Simulation summary

r2SCAN run on tetragonal Cu2Zr3 in I4/mmm (remark: without LO-TO splitting) finished: highest zone-center phonon = 225 cm-1
rVV10 run on HfSn2S6 in R-3 (remark: without LO-TO splitting) finished: highest zone-center phonon = 311 cm-1
HSE06 run on tetragonal MgCaBa in I4mm (remark: without LO-TO splitting) finished: highest zone-center phonon = 175 cm-1
PET-OMAD-S (machine-learned potential) run on tetragonal Au2YSi2 in I4/mmm (remark: without LO-TO splitting) finished: highest zone-center phonon = 495 cm-1
PBEsol run on SrPdPt2O6 in Cmmm, +3% biaxial strain in the (100) plane (remark: without LO-TO splitting) finished: highest zone-center phonon = 658 cm-1
r2SCAN run on rhombohedral ordered Cd0.25Zn0.75S in R3m, at 3 GPa (remark: without LO-TO splitting) finished: highest zone-center phonon = 362 cm-1
r2SCAN run on tetragonal AlSr2O3H in I4mm, biaxially strained by -3% in the (110) plane (remark: without LO-TO splitting) finished: highest zone-center phonon = 1027 cm-1
MACE-MPA-0 (machine-learned potential) run on orthorhombic CoW2Ti in Imm2 (remark: without LO-TO splitting) finished: highest zone-center phonon = 253 cm-1